Simulation summary

gaseous Co(CO)2(NO)(PH3), name: dicarbonyl(nitrosyl)(phosphine)cobalt; ωB97X-D3(BJ); angle N-Co-P: 113 degrees